Computed values

According to CAM-B3LYP+SOC, LiBrF2 (P63/mmc) has a computed lowest direct band-gap energy E_dir of 5.310 eV.
According to WC, HgHfSe2 (P3m1) has a computed lowest direct band-gap energy E_dir of 0.693 eV.